Calculated properties

[DFT-HSE06] GaN, defect pair of a boron substitutional on gallium and a phosphorus substitutional on nitrogen, charge +1, spin 1/2, about Cs symmetry, nucleus: Ga with 3 N at 1.92 to 1.93 Å and 1 P at 2.26 Å, 2.26 Å from the atom with the most spin (remark: this charge is never the stable one; the isotropic part lacks core polarization): smallest-magnitude principal value of the ⁶⁹Ga hyperfine tensor = -34.4 MHz, ⁶⁹Ga principal hyperfine coupling constant (second largest in magnitude) = -44.4 MHz, ⁶⁹Ga A-tensor eigenvalue of largest magnitude = -45.1 MHz